Simulation summary

Within PET-OMat-S (machine-learned potential), HfZr<sub>5</sub>N<sub>6</sub> (P4/mmm, #123) (remark: without LO-TO splitting) is found to have a maximum zone-center phonon frequency (no LO-TO splitting) of 516 cm-1.

Within SevenNet-0 (machine-learned potential), Ag3ZrF7 (Cm) (remark: without LO-TO splitting) is found to have a maximum zone-center phonon frequency (no LO-TO splitting) of 514 cm-1.